Calculated properties

α-In2Se3-structured Ga2Se3 single layer, biaxially strained by -4%, homogeneous P reversal at constant lattice, from fourfold-bottom, sixfold-top start, s = all-atom path length | r2SCAN+rVV10 (remark: not checked against measurements) | height of the central anion layer above the metals' mean position at s = 0.3 Å: 0.34 angstrom | height of the central anion layer above the metals' mean position at s = 0.61 Å: 0.31 angstrom | height of the central anion layer above the metals' mean position at s = 0.92 Å: 0.26 angstrom | height of the central anion layer above the metals' mean position at s = 1.22 Å: 0.20 angstrom | height of the central anion layer above the metals' mean position at s = 1.52 Å: 0.14 angstrom | height of the central anion layer above the metals' mean position at s = 1.8 Å: 0.07 angstrom
the aqueous cleavage of the Cd-Te bond of Cd(OH)(H2O)2-TeH (a cluster model of CdTe) by HCl, 3 further explicit waters, etchant at 1 mol/L, its parts already together, a path on which the metal first binds the new group | PBE0-D3(BJ)/SMD//B3LYP-D4 (remark: this method missed its lab check; a structure keeps a stray imaginary mode; includes the metal's uptake of water; the metal may hold too few waters) | free energy of the pre-reaction complex with respect to the isolated reactants at 25 °C: -68.9 kJ/mol | Gibbs energy of activation Δ‡G for TS1 measured from the isolated reactants (formation of the Cd-Cl bond, 25 °C): -56.8 kJ/mol | intermediate free energy referenced to the free reactants (bond not yet broken, entering group other than water bonded to the metal, 25 °C): -90.4 kJ/mol | Gibbs free energy of TS2 (Cd–Te bond cleavage) relative to the separated reactants at 25 °C: -24.4 kJ/mol | Gibbs free energy change from the separated reactants to the product complex at 25 °C: -32.4 kJ/mol